otherwise bare AlSb(110), reaction H* + H* → H2(g) (recombinative desorption) at two top atoms that face each other across a trough (Al-H and Sb-H), 1.61 nm² surface cell
functional: transition-state theory on HSE06-D3(BJ)//r²SCAN+rVV10
remark: r2SCAN+rVV10 missed its lab check on barriers
log10 of the rate coefficient for crossing the barrier, in s⁻¹, at 400 °C: 8.0
log10 of the rate coefficient for crossing the barrier, in s⁻¹, at 550 °C: 8.9
log10 of the rate coefficient for crossing the barrier, in s⁻¹, at 700 °C: 9.5

cubic Y2O3, O self-interstitial neighboring Al at the Y position, charge -2, on the Y site with 6 O at 2.25 to 2.33 Å, atom: Al with 4 O at 1.75 to 1.83 Å, part of the defect
functional: PBEsol ΔSCF on r²SCAN geometries
remark: such values missed their lab check, which had only other elements
Al 2p core-level binding energy shift relative to substitutional Al on the Y site in charge state 0: -0.83 eV

hexagonal La2O3 [P-3m1, No. 164], Cu at the La position, net spin moment: 0 μB for charge 0, 1 μB for charge -1
functional: DD-r²SCAN
remark: it has rearranged away from the named sites; such values missed their lab check
vertical emission energy for radiative electron capture at charge state 0: 2.87 eV
vertical photoionization energy for electron emission from charge state -1: 5.46 eV

adsorbed CH2OH → adsorbed CHOH + adsorbed H on θ-CuAl2(101) with Al/Cu termination
functional: harmonic transition-state theory on r²SCAN+rVV10//rev-vdW-DF2
remark: the same calculation in rev-vdW-DF2 missed its lab check on barriers
200 °C forward rate constant, log10(k/s⁻¹): 0.2
300 °C forward rate constant, log10(k/s⁻¹): 2.4
400 °C forward rate constant, log10(k/s⁻¹): 3.9
log₁₀(k_−1/s⁻¹), reverse step, per site with θ = 1 for each reacting adsorbate, T = 300 °C: 6.0

α-cristobalite SiO2(101) slab with 4.9 single Si–OH groups per square nanometer of surface, reaction Ta-O-H* + GaMe3 → Ta-O-GaMe2* + CH4 (next cycle's ligand exchange; following O-H* + TaCl5 → O-TaCl4* + HCl and then O-TaCl4* + H2O → O-TaCl3(OH)* + HCl and then O-TaCl3(OH)* + H2O → O-TaCl2(OH)2* + HCl and then O-TaCl2(OH)2* + H2O → O-TaCl(OH)3* + HCl and then O-TaCl(OH)3* + H2O → O-Ta(OH)4* + HCl; the grafted Ta is bonded to one O and one OH of the surface), 1.63 nm² supercell
functional: r²SCAN+rVV10
zero-point vibrational energy (ZPVE) correction to the adsorption energy prior to reaction: 0.05 eV

CO-precovered Ru(0001) (7.9 CO per nm²) with adsorbed (CH3)3CNH2, surface cell area 1.02 nm²
functional: optB88-vdW//rev-vdW-DF2
remark: the same calculation in rev-vdW-DF2 missed its lab check on clean surfaces
adsorption energy (negative values indicate binding): -1.87 eV
adsorption energy difference from the bare surface (positive if weaker): -0.39 eV

the gas-phase protolysis SiF2(CH3)2 + HF → SiF3CH3 + CH4
functional: ωB97X-D3(BJ)
r(Si–F) for the bond formed in the first product: 1.58 angstrom
MBO of the newly formed Si–F bond in product 1: 1.15
Hirshfeld partial charge on the Si atom of the first product: 0.59 e
length of the newly formed H–C bond in the second product: 1.10 angstrom
Mayer's bond order for the new hydrogen-carbon bond in the second-listed product: 1.00

diamond (C), Mo on a lattice site, most stable configuration of each charge state
functional: HSE06
minimum eigenvalue of the elastic dipole tensor P(q = +1), electron chemical potential at the VBM (positive for a defect that expands the host): 36.1 eV
median eigenvalue of Pij for q = +1 and EF = Ev (positive = lattice expansion): 36.1 eV
highest elastic dipole principal value for the defect with charge +1, Fermi level at the top of the valence band (expansion positive): 50.3 eV